- diffusion of the pair of substitutional C and a vacancy on Si sites along the (011) twin boundary in C54 TiSi2, with a the shortest axis and c the longest: PBEsol (remark: not checked against measurements) ΔE_seg (reference: same defect in bulk TiSi2, negative = segregation favored) -0.17 eV